First-principles data

Q: What does r2SCAN+U give for CoAlW2O8 (P-1, no. 2)?
A: The avg. Bader vol. (Co) is 8.9 Å3, the avg. Bader vol. (Al) is 3.3 Å3, the avg. Bader vol. (W) is 9.2 Å3 and the avg. Bader vol. (O) is 11.9 Å3.

Task: estimate the DFT-r2SCAN result for TlPrMo2O8 (P4/nnc, no. 126).
Answer: in-plane (ab) electron effective mass 1.6 m₀ and conduction-band effective mass along c 1.6 m₀